Q: What does harmonic transition-state theory on optB88-vdW//rev-vdW-DF2 give for the bond scission of adsorbed CHF2 that gives CF2* and H* on rhodium (100) (remark: the same calculation in rev-vdW-DF2 missed its lab check on barriers)?
A: The log10 of the forward rate constant in s⁻¹ at 200 °C is 10.2, the log10 of the forward rate constant in s⁻¹ at 300 °C is 10.6, the log10 of the forward rate constant in s⁻¹ at 400 °C is 10.8 and the common logarithm of the rate constant of the back reaction in s⁻¹ per site, at 300 °C and unit coverages is 5.7.

Task: estimate the ωB97X-D3(BJ) result for the product complex of the gas-phase ligand exchange Cu(dmap)2 + Al(CH3)3 → Cu(dmap)(CH3) + Al(dmap)(CH3)2 (doublet; dmap: 1-dimethylamino-2-propoxide).
Answer: interatomic distance R(Cu-O) for the bond cleaved during the reaction 2.16 angstrom, Mayer bond index of the Cu-O bond that the reaction cleaves 0.46, interatomic distance R(Al-C) for the bond cleaved during the reaction 4.38 angstrom, Mayer bond index of the Al-C bond that the reaction cleaves 0.00, Cu–C separation for the bond created by the reaction 1.96 angstrom and copper-carbon bond order from Mayer analysis for the bond that the reaction forms 1.03

Task: estimate the r2SCAN+rVV10 result for non-polar orthorhombic (Pbcn) ZrO2 with S on 6.25% of the anion sites (stress-free, Zr32O60S4 cell).
Answer: volume/cation 37.72 Å3

Task: estimate the r2SCAN+rVV10 result for the band of the bend of OH bonded to two Al and Hf (the higher in wavenumber of 2 such; 2 modes per cell) at the reacting site before the step O-H* + O-Hf(OH)3* → (O)2Hf(OH)2* + H2O (earlier: HfCl4 binds at O-H and loses Cl as HCl, then H2O replaces the grafted group's Cl with OH, releasing HCl (three times)) on (0001)-oriented α-Al2O3 with a hydroxylated surface (15.3 bridging OH sites/nm²) (cell area 1.4 nm²) (remark: not checked against measurements).
Answer: infrared intensity per cell for polarization perpendicular to the surface 80 km/mol

Task: estimate the r2SCAN+rVV10//rev-vdW-DF2 result for CH3OH* → CH3O* + H* on Cp-precovered Ir(111) (1.9 Cp/nm²) (surface cell area 1.61 nm²) (remark: the same calculation in rev-vdW-DF2 missed its lab check on clean surfaces' barriers; the layer has a lower arrangement that the search missed; any barrier to entering the layer is left out).
Answer: ETS relative to the gas-phase reactant -0.07 eV

Q: What does hybrid DFT (HSE06) give for an O vacancy with added H near the interface of amorphous Al2O3 on β-Ga2O3(-201) (5.0 Å into the amorphous Al2O3 from interface 1) (remark: one site in one model; a lower structure may be missing; the passivant doesn't stay bonded at the defect; not checked against measurements)?
A: The binding energy (positive if bound) relative to interstitial H 5.3 Å into the amorphous Al2O3 (Fermi level at the VBM of β-Ga2O3) is -1.23 eV and the binding energy (positive if bound) relative to interstitial H 5.3 Å into the amorphous Al2O3 (Fermi level at mid-gap of β-Ga2O3) is -1.23 eV.

Q: What does rev-vdW-DF2//r2SCAN+rVV10 give for the reaction Hf(CNCH3)* + CNCH3(g) → Hf(CNCH3)2* at a top Hf atom (originally bonded to 4 O and 3 Cl) on Cl-terminated (-111) surface of monoclinic HfO2 with 9.2 Cl atoms per nm² (1.31 nm² surface cell) (remark: not checked against measurements; a state may be metastable; includes the strain of a crowded layer; may include a rearrangement of the surface)?
A: The reaction energy of the ligand's uptake is -0.75 eV.

Q: What does r2SCAN+rVV10 give for the reaction Si-H* + SiH2(NMe2)2 → Si-SiH2(NMe2)* + HNMe2 (ligand exchange on a hydrogen-ended surface) on H-terminated Si(100)-(2×1) with one H per dimer atom (1.18 nm² supercell)?
A: The zero-point vibrational energy (ZPVE) correction to the barrier from the adsorbed state is 0.12 eV, the zero-point energy correction to the transition-state energy relative to the separated reactants is 0.13 eV, the zero-point correction to the adsorption energy of the unreacted molecule is 0.01 eV and the reaction zero-point energy change ΔZPE (infinitely separated reactants to infinitely separated products) is 0.06 eV.